{"formula": "Ge2Si3(110) slab", "sg": "No. 15", "case": "4.7 Å film, hydrogen-capped", "xc": "MS-PBEl", "ionization potential [eV]": 5.44}
{"formula": "Ag2SiTe3", "sg": "Cc", "case": "(010) surface, 13.3 Å film", "xc": "MS0", "ionization potential [eV]": 5.35}
{"formula": "NaBi3O4Br2(110) slab", "sg": "No. 38", "case": "5.9 Å film", "xc": "HISS", "ionization potential [eV]": 5.89}
{"formula": "CaAlSiH(11-20) slab", "sg": "No. 156", "case": "6.2 Å film", "xc": "HSE06", "ionization potential [eV]": 4.51}
{"formula": "SrHN(010) slab", "sg": "No. 63", "case": "12.6 Å film", "xc": "LDA", "ionization potential [eV]": 2.55}
{"formula": "CdZn2SeTe2(100) slab", "sg": "No. 119", "case": "4.3 Å film", "xc": "PBEsol+D3", "ionization potential [eV]": 5.28}
{"formula": "wolframite-type ScNbO4(010) slab", "case": "5.7 Å film", "xc": "LDA", "ionization potential [eV]": 7.96}
{"formula": "Al2O3(10-10) slab", "sg": "No. 194", "case": "10.5 Å film", "xc": "LDA", "ionization potential [eV]": 6.40}
{"formula": "Sr2V2O7(110) slab", "sg": "No. 12", "case": "17.6 Å film", "xc": "HSE06", "ionization potential [eV]": 7.26}
{"formula": "CaNb2O6(010) slab", "sg": "No. 12", "case": "5.7 Å film", "xc": "HSE06", "ionization potential [eV]": 7.57}
{"formula": "Ga3Al2N2Sb3(010) slab", "sg": "No. 8", "case": "7.7 Å film", "xc": "vdW-DF3-opt2", "ionization potential [eV]": 4.94}
{"formula": "MgHg2S3", "sg": "Imm2", "case": "(010) surface, 6.1 Å film", "xc": "PBEsol", "ionization potential [eV]": 6.03}